First-principles data

We ran PBEsol on HSE06 geometries on a Be<sub>Si</sub>-Be<sub>Si</sub> pair in 4H-carborundum (4H polytype, charge -1, spin 1/2, on the hexagonal site of Si and the hexagonal site of Si, about C1 symmetry, nucleus: C with 3 Si at 1.86 to 1.87 Å, with the most spin) and found that its ¹³C isotropic hyperfine parameter a<sub>iso</sub> is 31.2 MHz, its dipolar ¹³C hyperfine coupling constant T (A∥ = a<sub>iso</sub> + 2T) is 30.2 MHz and its Voronoi spin population of the atom is 0.326 electrons.